{"formula": "HfTa2Si2", "sg": "P4/mbm", "case": "neutral Si vacancy, 40-atom cell, from the pure elements", "xc": "PET-MAD-S 1.6 (machine-learned potential)", "defect formation energy [eV]": 2.39}
{"formula": "SrScCuTe3", "sg": "P21/m", "case": "(010) surface, 6.3 Å film", "xc": "HSE", "computed band gap [eV]": 1.26}